formula, system, method, remark, ⁶⁷Zn quadrupole coupling constant (C_Q) [MHz], EFG asymmetry parameter η
amorphous InGaZnO₄, "Zn atom (bonded to 3 O and 1 H; to 4 O without the defect; 1.87 Å from the defect) at an O vacancy holding one H (charge -1; as H on metal; the missing O was bonded to 1 In, 1 Ga and 2 Zn; nearest metals Ga at 1.7 Å, Zn at 2.0 Å, Zn at 2.4 Å, In at 3.1 Å and Ga at 3.2 Å)", r²SCAN, "such values missed their lab check; a learned potential made the glass; it may ionize in a larger cell; metals trap two of the electrons, and in HSE06 such forms are almost never as stable as charge +1; the sign means little, as η is near 1", 8.7, 0.91